CaHOF in Pmn21, No. 31 by r2SCAN+rVV10 → E_form -2.87 eV per atom
Y2AgSn in P4/mmm, Pt substituting for Ag, 25% Pt by rMS-RPBEl → electronic DOS in a window of about ±0.4 eV centered on the Fermi energy 0.681 states/eV per atom
MgV4S8 in F-43m by r²SCAN → E_form -1.23 eV per atom
PbCdSn2S4 in Pm by HSE06 → calculated electronic band gap 0.40 eV
rubidium tellurate in I4/mmm, No. 139, neutral H interstitial, supercell of 35 atoms by r²SCAN → maximum atomic displacement in the host lattice 0.189 angstrom
At2Br in C2, No. 5, 2D sheet, 2-layer by LDA → calculated minimum direct band gap 0.736 eV
MgTiTa (110) in P4/nmm, No. 129, 9.2 Å thin film by MS0 → work function 4.09 eV
Au15AgIn4 in P4/mmm, No. 123, Sn-on-In substitution (site 2 of 2), 1 out of 8 by r²SCAN → substitution energy E_sub 0.63 eV